Computed values

amorphous SiO2 with 4.1 OH per nm², reaction Mo(CO)6 → Mo(CO)5* + CO at a full inhibitor layer of HCOOH (bound by HCOOH + OH* → CHO2* + H2O; 4.1 per nm²), 1.45 nm² cell, gas at 10 Pa
functional: transition-state theory on rev-vdW-DF2//r²SCAN+rVV10
remark: not checked against measurements; an unconfirmed saddle; one patch of a glass that a learned potential made; the separated products may be too high; the slab has a lower form; with estimated vibrations
log10 of the site-normalized net reaction rate in s⁻¹ at 150 °C, with competing channels neglected: -13.2
log10 of the site-normalized net reaction rate in s⁻¹ at 250 °C, with competing channels neglected: -10.6
log10 of the site-normalized net reaction rate in s⁻¹ at 350 °C, with competing channels neglected: -8.8